Calculated properties

Crystal, Symmetry, System, measured, Functional, Remark, Result
SnTi₃, "Pm3̄m, no. 221", "neutral antisite Ti on the Sn sublattice (TiSn), 32-site supercell, μ_Sn at the Sn-rich limit", -, DFT (PBEsol), -, ΔE_f 1.57 eV
S₄SnZr, -, "(110)-cut slab, approx. thickness: 8 Å, orientation: {100} (parent cubic basis), substitution: Te for outermost S", -, r2SCAN meta-GGA, -, ionisation energy 5.81 eV
CaO₆Sc₂Zr, "P2₁/c, no. 14", "(010) facet, d_slab = 7.7 Å", -, DFT (PBEsol), -, electron affinity (EA) 2.50 eV
K2PtC2, P-3m1, "(11-20) surface, 10.4 Å film", -, HSE06@PBE, -, electron affinity (EA) 1.53 eV
MoSe₄Ta, "P6̄m2, no. 187", "substitutional W impurity at the Mo site (WMo), doped at 1 in 4, biaxially strained by -0.75% in the (0001) plane", -, DFT-LDA, doubtful: it includes the strain energy of another functional's geometry, substitution energy 0.36 eV
Nb₃Sb, "P4₂/mmc, no. 131", "substitutional Pb impurity at the Sb site (PbSb), biaxial ε_∥ = -2.4% on (001), 25% Pb", -, DFT (PBE), doubtful, density of states within about 0.4 eV of the Fermi energy 0.640 states/eV per atom
beta-Ge3N4, P63/m, "neutral Cu interstitial, 28-atom cell, N-rich", -, MS2, doubtful: it includes the strain energy of another functional's geometry, ΔE_f 3.29 eV
Al₂As₃In, "Imm2, no. 44", -, -, HSEsol, -, calculated lowest direct band-gap energy E_dir 1.601 eV
AuGeSc, "P4/nmm, no. 129", "(100) facet, d_slab = 9.5 Å", -, DFT (PBE), -, electron work function 3.77 eV
Ba2CaWO6, I4/m, "K substituting for Ba, 1 in 6", -, DFT (PBEsol), -, substitution energy 4.43 eV
C₆GeSi₆Sn, "Cm, no. 8", "neutral vacancy on the C sublattice (VC) (site 5 of 6), calculated in a cell of 42 atoms", -, DFT (PBE), -, mean outward relaxation of the nearest neighbours around the defect -0.012 Å; largest host-atom relaxation distance 0.199 Å
CdMg₄O₅, "Immm, no. 71", "(010) facet, d_slab = 4.4 Å", -, PBE+D3, -, ionisation energy 4.91 eV
Al₂PSb, "R3m, no. 160", "(112̄0) facet, d_slab = 4.1 Å", -, rSCAN, -, calculated lowest direct band-gap energy E_dir 2.160 eV
h-MgO, "P6₃/mmc, no. 194", "(112̄0) facet, d_slab = 7.0 Å", "MgO (rocksalt, Fm-3m): electron affinity 0.85 eV (300 K)", DFT-LDA, -, electron affinity (EA) 2.41 eV
Ge₅Si₃, "P3m1, no. 156", "substitutional Sb impurity at the Si site (SbSi) (site 1 of 3), 1-in-12 replacement", -, DFT (PBE), -, a-axis lattice constant 4.031 Å; lattice parameter c 13.12 Å; mean dopant–neighbour distance over the 4 closest atoms 2.655 Å; relative change in mean atomic volume 2.683 %
PtNi3Al4, P4/mmm, -, -, DFT (PBEsol), -, density of states within about 0.2 eV of the Fermi energy 0.412 states/eV per atom
La2Ni2In, P4/mbm, "(100) surface, 3.8 Å film", -, DFT (PBEsol), -, electron work function 2.50 eV
NbS₈Ta, "P422, no. 89", "substitutional Se impurity at the S site (SeS), 12.5% Se doping", -, r2SCAN meta-GGA, -, a-axis lattice constant 5.587 Å; lattice parameter c 6.196 Å; mean nearest-neighbor distance d_NN of the dopant site 2.323 Å; relative change in mean atomic volume 2.571 %
N₅Sc₄Y, "I4/m, no. 87", "(110) facet, d_slab = 5.1 Å", -, DFT (PBEsol), -, ionisation energy 3.94 eV
LiAlSi, P4/nmm, "(001) surface, 6.6 Å film", -, DFT (PBEsol), -, mean nearest-neighbour distance 2.670 Å; separation of the film's two opposite outermost atomic planes 4.464 Å; minimum interatomic distance 2.567 Å
Mo₂S₆W, "Cm, no. 8", "2D sheet, 1-layer", -, HSE06@PBE, -, ionisation energy 6.02 eV
AsGa₃PSb, "P3m1, no. 156", "(112̄0) facet, d_slab = 4.1 Å", -, HSE06 hybrid DFT, -, calculated lowest direct band-gap energy E_dir 2.350 eV
SrTiO3, P4/mmm, "neutral Sr vacancy, under +1.5% of biaxial strain in the (001) plane, 30-atom cell", -, DFT (PBEsol), -, mean outward relaxation of the nearest neighbours around the defect 0.074 Å; largest host-atom relaxation distance 0.090 Å
CdZnSeTe, P3m1, "(11-20) surface, 6.5 Å film", -, DFT (PBE), -, mean nearest-neighbour distance 2.537 Å; separation of the film's two opposite outermost atomic planes 4.714 Å; minimum interatomic distance 2.403 Å
CoGa₃, "P4₂/mnm, no. 136", "(100) facet, d_slab = 15.7 Å", -, DFT (PBE), -, electron work function 4.49 eV
RuPdZnPb, P4mm, "neutral Pd-on-Zn antisite, 32-atom cell, from the pure elements", -, PET-OMat-S (machine-learned potential), -, ΔE_f 0.63 eV
BaO₃Ti, "Pmm2, no. 25", "neutral vacancy on the Ti sublattice (VTi), 30-atom supercell at +1.5% (100) epitaxial strain", -, DFT (PBEsol), doubtful, net spin magnetic moment per cell 4 μ_B
WMo3Se8, Pmm2, -, -, DFT-LDA, doubtful: it includes the strain energy of another functional's geometry, formation energy from the elements -0.69 eV/atom
CNb₂P MAX phase, -, "(112̄0) facet, d_slab = 8.2 Å", -, DFT (PBEsol), -, electron work function 4.11 eV
fluorite-type H₂Lu, -, "neutral vacancy on the H sublattice (VH), 24-site supercell, μ_H at the H-rich limit", -, r2SCAN meta-GGA, -, ΔE_f 1.46 eV
tetragonal Pt₂Si, -, "(101) facet, d_slab = 9.8 Å", -, DFT (PBE), doubtful: it includes the strain energy of another functional's geometry, surface energy γ 1.28 J m-2
Hg₂Mg, "C2/m, no. 12", "(001) facet, d_slab = 6.8 Å", -, DFT (PBE), doubtful: it includes the strain energy of another functional's geometry, surface energy γ 0.95 J m-2